{"compound": "SrGa2Al3", "space_group": "C2/m", "method": "DFT-r2SCAN", "Drude plasma frequency [eV]": 4.46, "root mean square (RMS) electron velocity on the Fermi surface [×10⁵ m/s]": 6.89, "ρλ [×10⁻¹⁶ Ω m²]": 19.4, "lowest plasma frequency ω_p [eV]": 2.00, "plasma frequency along the direction where it is highest [eV]": 5.94, "ρλ product along the best axis [×10⁻¹⁶ Ω m²]": 12.1}
{"compound": "SrAu₂Zn", "space_group": "R3̄m", "method": "DFT-r2SCAN", "CIE 1976 lightness": 85, "CIE a*": 1, "colour coordinate b*": 5, "C*": 6}
{"compound": "NbBe₁₂", "space_group": "I4/mmm", "method": "DFT-r2SCAN", "Be–Be nearest-neighbor distance [Å]": 2.09, "nearest-neighbour Nb–Be distance [Å]": 2.58}
{"compound": "Na₅Dy₄Si₄O₁₆F", "space_group": "I4̄", "method": "DFT-r2SCAN", "remark": "4f levels left out", "distance to the convex hull [meV/atom]": 0.0, "density [g cm⁻³]": 5.33}
{"compound": "RbSc5Te8", "space_group": "C2/m", "method": "r²SCAN+rVV10", "conduction-band effective mass along b [mₑ]": 0.50, "m_e* (6° from [100]) [mₑ]": 0.79, "electron effective mass at 6° from the normal to the ab plane [mₑ]": 1.7}
{"compound": "Sr2Mn2P2N", "space_group": "C2/m", "method": "DFT-r2SCAN", "d ln μ/d ln V of the magnetic moment μ": 0.71, "B [GPa]": 63.6}
{"compound": "Fe₃Co₂Ni₃", "space_group": "Immm", "method": "DFT-HSE06", "calculated bandgap energy [eV]": 0.00}
{"compound": "Pd4PtZn3", "space_group": "Pmmm", "method": "DFT-r2SCAN", "electronic density of states at the Fermi level N(E_F) [per eV per atom]": 0.30}
{"compound": "ScHf₂CuAu₂Zn₃", "space_group": "Amm2", "method": "DFT-r2SCAN", "volume [Å³ per atom]": 17.2}
{"compound": "Sc₃Pd₂Al", "space_group": "P4/mmm", "method": "DFT-r2SCAN", "modulus of rigidity (G) [GPa]": 25.8, "Young's modulus (Y) [GPa]": 71.0, "Poisson's ratio σ": 0.37, "density [g cm⁻³]": 5.63, "B [GPa]": 84.0, "A^U": 14}
{"compound": "Hf6MnFe5", "space_group": "Immm", "method": "DFT-r2SCAN", "Drude plasma frequency [eV]": 3.98, "root mean square (RMS) electron velocity on the Fermi surface [×10⁵ m/s]": 6.59, "ρλ [×10⁻¹⁶ Ω m²]": 20.6, "lowest plasma frequency ω_p [eV]": 3.82, "plasma frequency along the direction where it is highest [eV]": 4.05, "ρλ product along the best axis [×10⁻¹⁶ Ω m²]": 19.7}
{"compound": "Ni₂AuZn₈", "space_group": "C2/m", "method": "DFT-r2SCAN", "principal component of the electric field gradient at the nickel site [×10²¹ V/m²]": -1.29, "electric field gradient asymmetry η at the nickel nucleus": 0.37, "absolute value of eQV_zz/h at the nickel nucleus [MHz]": 5.07, "frequency of the uppermost Ni NQR line [MHz]": 2.59}
{"compound": "Ag₂AuF", "space_group": "P4/mmm", "method": "DFT-r2SCAN", "E_f [eV per atom]": -0.64}
{"compound": "YSn2Bi", "space_group": "P4/mmm", "method": "r²SCAN+rVV10", "real part of the dielectric function at 633 nm": -15, "imaginary permittivity ε″ at 633 nm": 26}
{"compound": "C7H13N3O3", "space_group": "P21", "method": "r²SCAN+rVV10", "volume [Å³ per atom]": 8.3}
{"compound": "Dy₁₁In₆Si₄", "space_group": "I4/mmm", "method": "DFT-r2SCAN", "silicon 3p occupation number per atom": 3.1, "occupied Si 3p band center relative to the Fermi level [eV]": -1.94}
{"compound": "Zr₂CoNi", "space_group": "P1̄", "method": "DFT-r2SCAN", "Ni–Ni nearest-neighbor distance [Å]": 2.57, "nearest-neighbour Co–Ni distance [Å]": 2.63, "nearest-neighbour Zr–Co distance [Å]": 2.64, "nearest-neighbour Zr–Ni distance [Å]": 2.65}
{"compound": "La₂UPuN₆", "space_group": "P2₁/c", "method": "DFT-r2SCAN", "uranium 5f occupation number per atom": 2.7, "centre of gravity of the occupied U 5f states with respect to the top of the valence band [eV]": -1.73, "plutonium 6d occupation number per atom": 1.9, "centre of gravity of the occupied Pu 6d states with respect to the top of the valence band [eV]": -3.38, "plutonium 5f occupation number per atom": 5.0, "centre of gravity of the occupied Pu 5f states with respect to the top of the valence band [eV]": -1.60}
{"compound": "Sc₄GeC₂Sb", "space_group": "P6̄m2", "method": "DFT-r2SCAN", "remark": "metallic, and in good metals electrons carry most of the heat", "B/G": 1.55, "longitudinal sound velocity [km s⁻¹]": 6.48, "transverse sound velocity [km s⁻¹]": 3.82, "mean sound speed [km s⁻¹]": 4.23, "Debye temp. [K]": 486, "κ_L,min [W/m-K]": 1.2}
{"compound": "ordered AgBr₀.₇₅Cl₀.₂₅", "space_group": "Pmmn", "method": "DFT-HSE06", "calculated bandgap energy [eV]": 2.42}
{"compound": "Ba₇In(BO₃)₆", "space_group": "R3̄", "method": "DFT-r2SCAN", "principal component of the electric field gradient at the indium site [×10²¹ V/m²]": 3.53, "electric field gradient asymmetry η at the indium nucleus": 0.00, "absolute value of eQV_zz/h at the indium nucleus [MHz]": 66.0, "frequency of the uppermost In NQR line [MHz]": 11.0, "principal component of the electric field gradient at the boron site [×10²¹ V/m²]": 2.61, "electric field gradient asymmetry η at the boron nucleus": 0.18}
{"compound": "TlNbV₂O₈", "space_group": "Pnma", "method": "DFT-r2SCAN", "vanadium 3d occupation number per atom": 2.9, "centre of gravity of the occupied V 3d states with respect to the top of the valence band [eV]": -2.97, "oxygen 2p occupation number per atom": 4.8, "centre of gravity of the occupied O 2p states with respect to the top of the valence band [eV]": -2.09}
{"compound": "Sc₂SiS", "space_group": "Cmcm", "method": "DFT-r2SCAN", "abs. cross section per particle volume (small sphere in water, 400–700 nm) [μm²/μm³]": 18, "abs. cross section per particle volume (small sphere in water, 700–1350 nm) [μm²/μm³]": 9.3}
{"compound": "Hf₃Pd", "space_group": "Cmcm", "method": "DFT-r2SCAN", "mean Bader charge on hafnium atoms [e]": 0.66, "mean Bader charge on palladium atoms [e]": -1.98}